Simulation summary

Q: What does HSE06 on r²SCAN+rVV10 geometries give for substitutional F on the O site at the 180° domain wall lying in the (21-30) plane of wurtzite ZnO (kinked IDB*, kink spacing 2½ cells, migrating by kink motion, charge state +1, one defect per 89 Å² of wall) (remark: not checked against measurements)?
A: The domain-wall propagation barrier in the absence of the defect, at equal wall area is 0.486 eV.